First-principles data

cubic LaLiSb in F-43m, (1 1 0) surface plane / r²SCAN / work function: 2.26 eV
YHfSi in I4/mmm, (001) surface / r²SCAN / work function: 2.91 eV